Calculated properties

Zr5Al3N (space group P6_3/mcm, hexagonal) was studied in r2SCAN, where its spectral width of the hyperbolic region equals 0.00 eV, its CIELAB chroma C*_ab equals 3, its lightness in CIE L*a*b* colour space equals 77, its color coordinate a* equals 1, its CIELAB b* equals 3 and its smallest principal plasma frequency ħω_p equals 1.86 eV.